PBEsol on HSE06 geometries run on diamond (C), substitutional Be impurity paired with a substitutional Mg impurity (Be_C–Mg_C), charge +1, spin 1/2, about Cs symmetry, nucleus: C with 3 C at 1.47 to 1.51 Å and 1 Mg at 2.06 Å, 2.84 Å from the atom with the most spin finished: isotropic ¹³C hyperfine coupling a = 4.60 MHz, axial ¹³C hyperfine coupling b (A∥ = a + 2b) = -0.51 MHz, net spin on the atom (in its Voronoi cell) = -0.002 electrons
DD-PBE0 on HSE06 geometries run on 4H-SiC, substitutional Mg on the Si site paired with substitutional vanadium on the Si site, 4H polytype, charge -2, spin 1/2, on the quasi-cubic site of Si and the quasi-cubic site of Si, about C1 symmetry, nucleus: C with 2 Si at 1.81 to 1.82 Å, 1 V at 1.85 Å and 1 Mg at 2.11 Å, 1.85 Å from the atom with the most spin finished: isotropic ¹³C hyperfine coupling a = -23.4 MHz, axial ¹³C hyperfine coupling b (A∥ = a + 2b) = -4.28 MHz, net spin on the atom (in its Voronoi cell) = -0.046 electrons